First-principles data

Compound	Symmetry	Method	Remark	Total magnetic moment per atom [Bohr magnetons per atom]	lab value
K2NiI6	Fm-3m	r2SCAN+rVV10	-	0.03	-
RbAsO2	Pbcm	DFT (r2SCAN)	-	0.00	-
La2RhSiP	P4/nmm	DFT (r2SCAN)	-	0.00	-
FeCr2Cl6	Pnnm	r2SCAN+U+rVV10	-	0.44	-
CsAgMnO3	P21/m	r2SCAN+U	-	0.00	-
KCaF3	Pnma	r2SCAN+rVV10	-	0.00	-
K3NaAt4	Pm-3m	DFT (r2SCAN)	-	0.00	-
LaTiO3	Imma	DFT (r2SCAN)	-	0.20	LaTiO3 (phase not stated): saturation moment per atom 0.0014 μB (polycrystal, 4.2 K, weak ferromagnet, approximate value)
NaBF4	I41/amd	DFT (PBE)	-	0.00	-
ScH2(BH4)	Pban	DFT (r2SCAN)	-	0.00	-
Pt2RhTe4	R-3m	r2SCAN+rVV10	-	0.00	-
LiMg2Mn3O8	Cm	r2SCAN+U	the magnetic order is undecided	0.71	-